Simulation summary

formula; system; functional; mean length of its N-B bonds to the surface (before the kick) [Å]; Bader charge of the kicked N (before the kick) [e]; mean Bader charge of the B bonded to it (before the kick) [e]
free monolayer of h-BN; recoil ejection of N from the surface, 4.06 nm² slab at 0 K, outermost N launched along the outward normal, 3 bonds to substrate B; r2SCAN; 1.44; -2.22; 2.22